At the a collision-limit estimate on PBE0-D3(BJ) level, the gas-phase reaction ReCp(CO)2(OH2) → ReCp(CO)(OH2) + CO (remark: not checked against measurements) shows a log10(k∞,max/s⁻¹) at 200 °C of -12.3, a log10(k∞,max/s⁻¹) at 300 °C of -6.9 and a log10(k∞,max/s⁻¹) at 400 °C of -3.2.

At the a collision-limit estimate on ωB97M-V//PBE0-D3(BJ) level, the gas-phase reaction SeMe(tBu) → SeMe + tBu (remark: not checked against measurements) shows a log10(k∞,max/s⁻¹) at 200 °C of -6.9, a log10(k∞,max/s⁻¹) at 300 °C of -2.3 and a log10(k∞,max/s⁻¹) at 400 °C of 0.9.

According to a collision-limit estimate on r2SCAN-D4//PBE0-D3(BJ), the gas-phase reaction TeCl(SMe) → TeCl + SMe (remark: not checked against measurements; spin-orbit coupling is treated only roughly) has a log10(k∞,max/s⁻¹) at 200 °C of -6.5, a log10(k∞,max/s⁻¹) at 300 °C of -2.4 and a log10(k∞,max/s⁻¹) at 400 °C of 0.5.

According to a collision-limit estimate on r2SCAN-D4//PBE0-D3(BJ), the gas-phase reaction SnMe3(CH2Ph) → SnMe3 + CH2Ph (remark: not checked against measurements) has a log10(k∞,max/s⁻¹) at 200 °C of -4.5, a log10(k∞,max/s⁻¹) at 300 °C of -0.3 and a log10(k∞,max/s⁻¹) at 400 °C of 2.7.

According to a collision-limit estimate on ωB97M(2)//PBE0-D3(BJ), the gas-phase reaction TiCl4(thf) → TiCl4 + THF (thf: tetrahydrofuran) (remark: not checked against measurements) has a log10(k∞,max/s⁻¹) at 200 °C of 11.8 and a log10(k∞,max/s⁻¹) at 300 °C of 12.9.

At the a collision-limit estimate on r2SCAN-D4//PBE0-D3(BJ) level, the gas-phase reaction TaMeF4 → TaF4 + Me (remark: not checked against measurements) shows a log10(k∞,max/s⁻¹) at 200 °C of -12.6, a log10(k∞,max/s⁻¹) at 300 °C of -7.2 and a log10(k∞,max/s⁻¹) at 400 °C of -3.4.

According to a collision-limit estimate on ωB97M-V//PBE0-D3(BJ), the gas-phase reaction Sn(OEt)4 → Sn(OEt)3 + OEt (remark: not checked against measurements) has a log10(k∞,max/s⁻¹) at 200 °C of -13.1, a log10(k∞,max/s⁻¹) at 300 °C of -7.0 and a log10(k∞,max/s⁻¹) at 400 °C of -2.7.

At the a collision-limit estimate on r2SCAN-D4//PBE0-D3(BJ) level, the gas-phase reaction WCl(OH)5 → W(OH)5 + Cl (remark: not checked against measurements) shows a log10(k∞,max/s⁻¹) at 200 °C of -17.1, a log10(k∞,max/s⁻¹) at 300 °C of -11.2 and a log10(k∞,max/s⁻¹) at 400 °C of -7.0.

At the a collision-limit estimate on ωB97M(2)//PBE0-D3(BJ) level, the gas-phase reaction GeMe3(acac) → GeMe3 + acac (acac: acetylacetonato) (remark: not checked against measurements) shows a log10(k∞,max/s⁻¹) at 200 °C of -16.7, a log10(k∞,max/s⁻¹) at 300 °C of -10.3 and a log10(k∞,max/s⁻¹) at 400 °C of -5.7.

At the a collision-limit estimate on r2SCAN-D4//PBE0-D3(BJ) level, the gas-phase reaction InF3(NH3) → InF3 + NH3 (remark: not checked against measurements) shows a log10(k∞,max/s⁻¹) at 200 °C of 1.5, a log10(k∞,max/s⁻¹) at 300 °C of 4.2 and a log10(k∞,max/s⁻¹) at 400 °C of 6.1.

According to a collision-limit estimate on ωB97M-V//PBE0-D3(BJ), the gas-phase reaction NH2Br → NH2 + Br (remark: not checked against measurements) has a log10(k∞,max/s⁻¹) at 200 °C of -6.7, a log10(k∞,max/s⁻¹) at 300 °C of -2.7 and a log10(k∞,max/s⁻¹) at 400 °C of 0.1.

According to a collision-limit estimate on ωB97M(2)//PBE0-D3(BJ), the gas-phase reaction SiH3(NsBu2) → SiH3 + NsBu2 (remark: not checked against measurements) has a log10(k∞,max/s⁻¹) at 200 °C of -21.6, a log10(k∞,max/s⁻¹) at 300 °C of -14.5 and a log10(k∞,max/s⁻¹) at 400 °C of -9.6.